First-principles data

r2SCAN meta-GGA run on B2 LiAu finished: 5d-projected local density of states at the Fermi level per eV per gold atom = 0.043